Calculated properties

Sm$_{5}$Tb$_{3}$N$_{8}$ (R$\bar{3}$m, No. 166) by r2SCAN shifted to the HSE06 gap => static index of refraction (electronic only) 3.44, high-frequency dielectric constant 11.8, real part of the complex refractive index at 589 nm 2.78, birefringence Δn at long wavelengths 0.005, double refraction for 589 nm light 0.001, direct absorption onset at α = 1 μm⁻¹ 0.84 eV
ErCuPb (P63mc) by r²SCAN => Er 5d electron count per atom (filled states) 2.2, Er 5d-band center vs. E$_{F}$ (occupied states) -2.68 eV, Cu 3d electron count per atom (filled states) 9.7, Cu 3d-band center vs. E$_{F}$ (occupied states) -3.51 eV, Pb 6s electron count per atom (filled states) 1.5, Pb 6s-band center vs. E$_{F}$ (occupied states) -9.57 eV
Mg$_{3}$Ag$_{3}$In$_{2}$ (Pmmn, No. 59) by r²SCAN => average Bader charge of Mg 1.49 e, average Bader charge of Ag -1.08 e, average Bader charge of In -0.63 e
Pd$_{5}$Ga$_{3}$ (Cmmm, No. 65) by r²SCAN => absorption cross section per particle volume (C$_{abs}$/V) for a small sphere immersed in water, 400 to 700 nm 18 μm²/μm³, absorption cross section per particle volume (C$_{abs}$/V) for a small sphere immersed in water, 700 to 1350 nm 4.9 μm²/μm³